{"formula": "Pr7Pt3", "sg": "P6_3mc", "case": "neutral V_Pt, Pt-rich", "xc": "r²SCAN", "formation energy [eV]": 3.0}
{"formula": "K2NiF4-type Ca2SiO4", "case": "Al_i", "xc": "the study of a defect (r2SCAN, against HSE06's band edges)", "defect's formation energy in mid-gap, under the growth that favours it [eV]": 4.99, "interstitial's formation energy in mid-gap, from its element [eV]": 4.21}
{"formula": "Ba2CuO3", "sg": "Immm", "xc": "r²SCAN", "computed least direct gap [eV]": 1.03}
{"formula": "GeSiON2", "sg": "Cm", "xc": "r²SCAN", "bulk modulus [GPa]": 118}
{"formula": "Sc7ZrN8", "sg": "Fm-3m", "xc": "r²SCAN", "bulk modulus [GPa]": 221}
{"formula": "YCCl", "sg": "C2/m", "xc": "rev-vdW-DF2", "density [g/cm³]": 3.86, "energy above competing phases [meV/atom]": 17, "states at Fermi level [per eV per atom]": 0.27}
{"formula": "rock-salt SrS", "sg": "Fm-3m", "case": "(100) surface", "xc": "DD-RSH-CAM, as a correction to r2SCAN+rVV10", "ionisation energy by DD-RSH-CAM [eV]": 5.67, "electron affinity by DD-RSH-CAM [eV]": 1.40}
{"formula": "Er2AsCl2", "sg": "P-3m1", "xc": "r2SCAN+D4", "density [g/cm³]": 6.37, "energy above competing phases [meV/atom]": -20, "states at Fermi level [per eV per atom]": 0.23}
{"formula": "K2RuO4", "sg": "Pnma", "case": "(010) facet", "xc": "r²SCAN", "ionization potential [eV]": 4.5}
{"formula": "BaNd2ZnO5", "sg": "I4/mcm", "xc": "r²SCAN", "bulk modulus [GPa]": 129}
{"formula": "LaRh5P2", "sg": "Immm", "xc": "r²SCAN", "formation energy [eV per atom]": -0.9}
{"formula": "Pd13Ge2", "sg": "P-1", "case": "(1-21) facet", "xc": "RPBE", "work function [eV]": 4.8}
{"formula": "Cu2CdSiTeS3", "sg": "Cm", "xc": "r2SCAN+rVV10", "net magnetic moment [μB per atom]": 0.0}
{"formula": "NaSr2Ta3O9", "sg": "P-3m1", "xc": "r²SCAN", "bulk modulus [GPa]": 205}
{"formula": "wurtzite-stannite Cu2ZnSiSe4", "xc": "HSE", "computed least direct gap [eV]": 1.68, "computed band gap with spin-orbit coupling [eV]": 1.65, "density [g/cm³]": 5.17, "energy above competing phases [meV/atom]": -15, "experiment": "smallest direct gap = 2.35 eV (wurtz-stannite, 300 K), band gap = 2.15 eV (wurtz-stannite, indirect, E perpendicular to c, extrapolated to 0 K), density = 5.22 g/cm³ (orthorhombic, experimental density)"}
{"formula": "Li2FeAlO4", "sg": "C2221", "xc": "r2SCAN+U", "density [g/cm³]": 3.03, "energy above competing phases [meV/atom]": 44}